Simulation summary

With transition-state theory on RPBE//r2SCAN+rVV10, we obtain for the etch step (*Si)3SiCl + H2O(g) → (*Si)2SiCl(OH) + *SiH (H2O breaking the Si-Si back bond) on (111) surface of silicon with every outermost atom terminated by a single hydrogen atom (1.15 nm² surface cell) (remark: r2SCAN+rVV10 missed its lab check on barriers) a decadic logarithm of the barrier-crossing frequency per vacant site in s⁻¹ from the gas at 1 Torr and 25 °C of -35.8, a decadic logarithm of the barrier-crossing frequency per vacant site in s⁻¹ from the gas at 1 Torr and 250 °C of -19.4 and a decadic logarithm of the barrier-crossing frequency per vacant site in s⁻¹ from the gas at 1 Torr and 600 °C of -10.6.

With transition-state theory on r2SCAN+rVV10, we obtain for the ligand transfer F* + CCl4 → Cl* + CFCl3, which hands Cl to a top Ga atom (originally bonded to 3 F and 2 O) on fluorine-passivated β-Ga₂O₃(010) with 11.6 fluorine atoms per nm² (1.37 nm² surface cell) (remark: this method missed its lab check on barriers; the saddle may be that of another motion; the surface is metastable, as it has a lower form) a common logarithm of the reaction frequency per free site in s⁻¹ at 150 °C, gas supplied at 1 Torr of 3.6, a common logarithm of the reaction frequency per free site in s⁻¹ at 250 °C, gas supplied at 1 Torr of 3.3, a common logarithm of the reaction frequency per free site in s⁻¹ at 350 °C, gas supplied at 1 Torr of 3.1, a log10 of the rate constant (s⁻¹) from the adsorbed state at 150 °C of 7.7, a log10 of the rate constant (s⁻¹) from the adsorbed state at 250 °C of 8.7 and a log10 of the rate constant (s⁻¹) from the adsorbed state at 350 °C of 9.4.

Calculations on the reaction SiH2(g) + CH3* → CH2(SiH3)* (insertion in a surface bond) at a surface C atom at a step's edge on bilayer-stepped 4H-SiC(0001), otherwise H-saturated (co-adsorbed H on an adjacent C, slab supercell with 2.62 nm² surface area per side) with transition-state theory on HSE06-D3(BJ)//r2SCAN+rVV10 (remark: not checked against measurements; a structure isn't fully relaxed) yield a log10 of the number of barrier crossings per second per free site from the gas at 1 Torr, 1100 °C of 1.1, a log10 of the number of barrier crossings per second per free site from the gas at 1 Torr, 1350 °C of 1.4 and a log10 of the number of barrier crossings per second per free site from the gas at 1 Torr, 1600 °C of 1.7.

Calculations on the reaction O-H* + SiH2I2 → O-SiH2I* + HI (first ligand exchange) on amorphous SiO₂ surface bearing 4.1 OH groups per nm² (1.45 nm² surface cell) with transition-state theory on ωB97M-V//r2SCAN+rVV10 with a CCSD(T) cluster correction (remark: r2SCAN+rVV10 missed its lab check on barriers; one patch of a glass that a learned potential made) yield a log10 of the number of barrier crossings per second per free site from the gas at 1 Torr, 100 °C of -5.3, a log10 of the number of barrier crossings per second per free site from the gas at 1 Torr, 200 °C of -4.2, a log10 of the number of barrier crossings per second per free site from the gas at 1 Torr, 300 °C of -3.6, a log10 of the number of barrier crossings per second per free site from the gas at 1 Torr, 400 °C of -3.1, a log10 of the rate constant in s⁻¹ from the adsorbed state at 100 °C of -2.2 and a log10 of the rate constant in s⁻¹ from the adsorbed state at 200 °C of 0.7.

Calculations on the etch step (*Ge)(*GeH)2GeF + H2O(g) → (*Ge)(*GeH)GeF(OH) + *GeH2 (H2O breaking the Ge-Ge chain bond) on (110) surface of germanium with every outermost atom terminated by a single hydrogen atom (1.36 nm² surface cell) with transition-state theory on r2SCAN+rVV10 (remark: this method missed its lab check on barriers) yield a decadic logarithm of the barrier-crossing frequency per vacant site in s⁻¹ from the gas at 1 Torr and 25 °C of -22.9, a decadic logarithm of the barrier-crossing frequency per vacant site in s⁻¹ from the gas at 1 Torr and 250 °C of -12.0, a decadic logarithm of the barrier-crossing frequency per vacant site in s⁻¹ from the gas at 1 Torr and 600 °C of -6.1, a log10 of the rate constant in s⁻¹ for reaction from the adsorbed state at 25 °C of -18.0, a log10 of the rate constant in s⁻¹ for reaction from the adsorbed state at 250 °C of -5.4 and a log10 of the rate constant in s⁻¹ for reaction from the adsorbed state at 600 °C of 1.3.

Calculations on the reaction Ge2H6(g) → GeH3* + GeH3* (dissociative adsorption) at neighbouring atoms of two dimers in one row (bare Ge and bare Ge) on otherwise H-covered Si(001)-2×1 (2.36 nm² cell) with transition-state theory on rev-vdW-DF2//r2SCAN+rVV10 (remark: r2SCAN+rVV10 missed its lab check on barriers) yield a log10 of the number of barrier crossings per second per free site from the gas at 1 Torr, 400 °C of 1.3, a log10 of the number of barrier crossings per second per free site from the gas at 1 Torr, 600 °C of 1.4, a log10 of the number of barrier crossings per second per free site from the gas at 1 Torr, 800 °C of 1.4, a log10 of the number of barrier crossings per second per free site from the gas at 1 Torr, 1000 °C of 1.5, a log10 of the rate constant in s⁻¹ from the adsorbed state at 400 °C of 8.0 and a log10 of the rate constant in s⁻¹ from the adsorbed state at 600 °C of 8.9.

Calculations on the reaction N-W(NtBu)2(NMe2)* + NH3 → N-W(NtBu)2(NH2)* + HNMe2 (co-reactant's ligand exchange; following N-H* + W(NtBu)2(NMe2)2 → N-W(NtBu)2(NMe2)* + HNMe2; the grafted W is bonded to one NH of the surface) on β-Si₃N₄(0001) terminated with 6.0 NH₂ and 6.0 NH groups per nm² (1.50 nm² surface cell) with transition-state theory on RPBE//r2SCAN+rVV10 (remark: r2SCAN+rVV10 missed its lab check on barriers) yield a log10 of the number of barrier crossings per second per free site from the gas at 1 Torr, 100 °C of -16.8, a log10 of the number of barrier crossings per second per free site from the gas at 1 Torr, 200 °C of -13.0, a log10 of the number of barrier crossings per second per free site from the gas at 1 Torr, 300 °C of -10.6 and a log10 of the number of barrier crossings per second per free site from the gas at 1 Torr, 400 °C of -8.8.

Calculations on the etch step NF3(g) → F (on 1 Ti) + NF2 (on 1 Ti), where the NF2 is held only through its F, with no bond from its N to the surface (NF3 breaking its N-F bond) on (001)-oriented tetragonal SrTiO₃ with a clean TiO₂-terminated surface (1.21 nm² surface cell) with transition-state theory on rev-vdW-DF2//r2SCAN+rVV10 (remark: not checked against measurements; its electronic state is in doubt) yield a common logarithm of the reaction frequency per free site in s⁻¹ at 25 °C, gas supplied at 1 Torr of 3.6, a common logarithm of the reaction frequency per free site in s⁻¹ at 250 °C, gas supplied at 1 Torr of 3.2, a common logarithm of the reaction frequency per free site in s⁻¹ at 600 °C, gas supplied at 1 Torr of 3.2, a log10 of the rate constant (s⁻¹) from the adsorbed state at 25 °C of 9.9, a log10 of the rate constant (s⁻¹) from the adsorbed state at 250 °C of 11.4 and a log10 of the rate constant (s⁻¹) from the adsorbed state at 600 °C of 12.3.

With transition-state theory on ωB97M-V//r2SCAN+rVV10, we obtain for the ligand transfer O* + SO2Cl2 → O-SO2Cl* + Cl*, which hands Cl to a top Ti atom (originally bonded to 5 O) on bare anatase TiO2(101) (1.55 nm² cell) (remark: not checked against measurements) a common logarithm of the reaction frequency per free site in s⁻¹ at 150 °C, gas supplied at 1 Torr of -7.7, a common logarithm of the reaction frequency per free site in s⁻¹ at 250 °C, gas supplied at 1 Torr of -6.2, a common logarithm of the reaction frequency per free site in s⁻¹ at 350 °C, gas supplied at 1 Torr of -5.1, a log10 of the rate constant (s⁻¹) from the adsorbed state at 150 °C of -4.2, a log10 of the rate constant (s⁻¹) from the adsorbed state at 250 °C of -1.1 and a log10 of the rate constant (s⁻¹) from the adsorbed state at 350 °C of 0.9.

With transition-state theory on rev-vdW-DF2//r2SCAN+rVV10, we obtain for the etch step CCl4(g) → CCl3 (near the surface, with no covalent bond to it) + Cl (on 1 Zr), where the CCl3 is held as a cation (CCl4 breaking its C-Cl bond) on ZrO₂(1̄11) (monoclinic phase, bare surface) (1.33 nm² surface cell) (remark: not checked against measurements) a common logarithm of the reaction frequency per free site in s⁻¹ at 25 °C, gas supplied at 1 Torr of -5.5, a common logarithm of the reaction frequency per free site in s⁻¹ at 250 °C, gas supplied at 1 Torr of -2.4, a common logarithm of the reaction frequency per free site in s⁻¹ at 600 °C, gas supplied at 1 Torr of -0.6, a log10 of the rate constant (s⁻¹) from the adsorbed state at 25 °C of -4.2, a log10 of the rate constant (s⁻¹) from the adsorbed state at 250 °C of 3.1 and a log10 of the rate constant (s⁻¹) from the adsorbed state at 600 °C of 7.0.

With transition-state theory on HSE06-D3(BJ)//r2SCAN+rVV10, we obtain for the etch step CF4(g) → CF3 (on 1 O) + F (on 1 Hf) (CF4 breaking its C-F bond) on clean amorphous HfO₂ surface (1.19 nm² surface cell) (remark: not checked against measurements; one patch of a glass that a learned potential made) a common logarithm of the reaction frequency per free site in s⁻¹ at 25 °C, gas supplied at 1 Torr of -25.4, a common logarithm of the reaction frequency per free site in s⁻¹ at 250 °C, gas supplied at 1 Torr of -13.6, a common logarithm of the reaction frequency per free site in s⁻¹ at 600 °C, gas supplied at 1 Torr of -7.1, a log10 of the rate constant (s⁻¹) from the adsorbed state at 25 °C of -20.0, a log10 of the rate constant (s⁻¹) from the adsorbed state at 250 °C of -6.2 and a log10 of the rate constant (s⁻¹) from the adsorbed state at 600 °C of 1.2.

Calculations on the etch step *PH + HF(g) → F (on 2 In) + *PH-H (HF splitting its H-F bond) on InP(100)-(2×2), ending in P dimers with one H each (1.39 nm² cell) with transition-state theory on rev-vdW-DF2//r2SCAN+rVV10 (remark: not checked against measurements) yield a common logarithm of the reaction frequency per free site in s⁻¹ at 25 °C, gas supplied at 1 Torr of -1.2, a common logarithm of the reaction frequency per free site in s⁻¹ at 250 °C, gas supplied at 1 Torr of 0.5, a common logarithm of the reaction frequency per free site in s⁻¹ at 600 °C, gas supplied at 1 Torr of 1.5, a log10 of the rate constant (s⁻¹) from the adsorbed state at 25 °C of 2.8, a log10 of the rate constant (s⁻¹) from the adsorbed state at 250 °C of 6.6 and a log10 of the rate constant (s⁻¹) from the adsorbed state at 600 °C of 8.5.